Computed values

CoNi3Cu3 (R3m) by EAM (force field) (remark: without LO-TO splitting) => highest optical phonon frequency at Γ 308 1/cm
TiGeO4 (I41md, #109), boron dopant on a germanium site, 1/8 substitution by r2SCAN+rVV10 => theoretical max. energy gap near EF 2.023 eV, theoretical occupied-unoccupied gap 0.000 eV
CaMg2V2O8 (R3m) by DFT (PBEsol) (remark: doubtful) => electron band mass 4.67 m₀
CuFe3Sc2 (P63/mmc, #194), (10-10) face, 8.3 Å thick film by MACE-MPA-0 (machine-learned potential) => specific surface energy 1.71 J/m^2
Sn2CdSe3 (I4/mmm, #139) by rev-vdW-DF2 => V/N 26.1 A^3/atom
SnIn4O8 (C2/m, #12), neutral oxygen-site vacancy (next to 4 In), 26 atoms per supercell, pure elements as reference by SCAN+rVV10 (remark: doubtful: it includes the strain energy of another functional's geometry) => E_form 3.99 eV
AlGa2BAs4 (Cm, #8), carbon dopant on an arsenic site (site 1 of 4), 1/36 substitution by HSE06 hybrid DFT (remark: doubtful: it includes the strain energy of another functional's geometry) => substitutional energy 2.05 eV
Y4AsSe3 (Pm-3m, #221), lutetium dopant on an yttrium site (next to 2 As and 4 Se), 1/16 substitution by DFT (PBEsol) => substitutional energy 0.40 eV
Zr6Hf3N (Cmc21, #36), (110) face, 8.3 Å thick film by r2SCAN meta-GGA => electronic density of states near the Fermi level (within about 0.2 eV) 0.971 states/eV per atom
Al2Pd (Fm-3m, #225), (110) face, 14.6 Å thick film by r2SCAN meta-GGA => average nearest-neighbour interatomic distance 2.522 Å, z_max − z_min of the slab's atomic positions 12.42 Å, shortest interatomic distance 2.482 Å
MoZrSi (Pnma, #62), (010) face, 5.2 Å thick film by DFT (PBEsol) => electron work function 4.01 eV
RhIr2Mg6, (0001)-oriented film, thickness ≈ 8 Å, indices referred to the ordered cell by BLYP => electron work function 2.88 eV